Calculated properties

compound, symmetry, system, method, remark, result
In3Al2P5, C2, "(100) slab, film 13.5 angstroms in thickness", r2SCAN, -, surface energy per unit area 1.6 J/m2
TiWRu3Co3, P-4m2, "Mg dopant on a Ti site (MgTi), 1/4 substitution", HISS, -, mean density of states in a window of roughly ±0.4 eV centred on E_F 0.600 states/eV per atom
NiIn3, P42/mnm, "(100) surface, 6.8 Å film", GAM, -, mean density of states in a window of roughly ±0.2 eV centred on E_F 0.681 states/eV per atom
Tl2ZnSiTe4, I-42m, -, mTASK, -, computed maximum gap around the Fermi energy 1.590 eV; computed E_gap (HOMO-LUMO) 1.590 eV
LaY4Ag, P4/mmm, "Cu dopant on an Ag site (CuAg), 1/4 substitution", PET-OMat-S (machine-learned potential), -, substitutional energy 0.3 eV
CePtIn, P-62m, "(10-10) slab, film 6.5 angstroms in thickness", r2SCAN, -, WF 2.9 eV
SrRuZnP, P4/nmm, "(101) slab, film 11.1 angstroms in thickness", vdW-DF-C09, -, mean density of states in a window of roughly ±0.2 eV centred on E_F 0.459 states/eV per atom
GaAlPAs, P3m1, "(11-20) slab, film 5.9 angstroms in thickness", TASK, -, E_vac − E_VBM 5.8 eV
Sr2MgZn, R3m, "Cu dopant on a Mg site (CuMg), 1/7 substitution", r2SCAN, -, substitutional energy -0.2 eV
Mg8Au3Sn2, Cmmm, -, PBEsol, without LO-TO splitting, highest Γ-point phonon frequency 274 cm-1
MgLa2Y, I-4m2, "(100) slab, film 4.9 angstroms in thickness", PBEsol, -, computed energy band gap 0.0 eV
CaLa2Ru, C2/m, "(100) slab, film 6.3 angstroms in thickness", HSE06, doubtful: it includes the strain energy of another functional's geometry, surface energy per unit area 0.4 J/m2
Rb2LiAlH6, Fm-3m, "(110) surface, 11.3 Å film", PBEsol, -, conduction band minimum below the vacuum level 2.2 eV
AlNbO4, C2/c, -, LAK, -, computed smallest valence-to-conduction band gap at the same k-point 3.493 eV
Np, P4/nmm, "(100) slab, film 4.6 angstroms in thickness", PBEsol, -, surface energy per unit area 2.2 J/m2
Fe7Ni, P4/mmm, -, vdW-DF2, -, mean density of states in a window of roughly ±0.4 eV centred on E_F 1.041 states/eV per atom; spin polarization near the Fermi level -20.76 %; maximum site-projected spin moment 2.573 μB